Calculated properties

Task: estimate the r2SCAN result for Mg2C3 [Pnnm, orthorhombic] (under biaxial strain of +2% in the (001) plane, other dimensions fixed).
Answer: energy relative to the unstrained cell 7.612 meV/atom and mean in-plane stress, positive in tension 4.811 GPa

Q: What does MS-B86bl give for rock-salt CdTe [Fm-3m, cubic] ((110) plane strained biaxially by +1.5%)?
A: The density of states within about 0.2 eV of the Fermi level is 0.462 states/eV per atom, the mean Fermi velocity is 5.465 10⁵ m/s, the energy relative to the unstrained cell is 2.353 meV/atom and the mean in-plane stress, positive in tension is 1.048 GPa.

Task: estimate the SevenNet-0 (machine-learned potential) result for BaIrGa2 [Cmmm, orthorhombic].
Answer: energy of formation -0.48 eV per atom

Q: What does HSE06 give for BaMgLaTaO6 [F-43m, cubic]?
A: The lattice constant a is 8.034 Å, the density is 7.396 g/cm³ and the mean distance to the nearest neighbour is 2.153 Å.

Q: What does r2SCAN give for Ta4Ag [I4/m, tetragonal]?
A: The energy of formation is 0.21 eV per atom.

Task: estimate the TASK result for Mn3Al4 [I4/mmm].
Answer: net moment 1.38 μB per atom

Q: What does r2SCAN give for V2CrSi6 [C222] (+3% biaxial strain in the (100) plane, other dimensions held)?
A: The mean distance to the nearest neighbour is 2.514 Å, the shortest distance from Si to its first shell of neighbours is 2.504 Å and the longest distance from Si to its first shell of neighbours is 2.712 Å.

Task: estimate the HSE06 result for Sn3Si3C4Ge2 [P3m1] (at 1 GPa).
Answer: density of states within about 0.4 eV of the Fermi level 0.111 states/eV per atom

Task: estimate the HSE06 result for CdHg3STe3 [Pmm2, orthorhombic].
Answer: calculated band gap 0.19 eV

Q: What does r2SCAN give for Sb2Se2Te [R3m, rhombohedral] (remark: doubtful: it includes the strain energy of another functional's geometry)?
A: The energy of formation is -0.23 eV per atom.

Q: What does HSE06+D3(BJ) give for Zr2NbSnS8 [P2/m, monoclinic]?
A: The energy of formation is -1.33 eV per atom.

Q: What does r2SCAN give for Nb3MnSi2Sn2 [P-6m2] (on the lattice of Nb3TiSi2Sn2)?
A: The net moment is 0.28 μB per atom.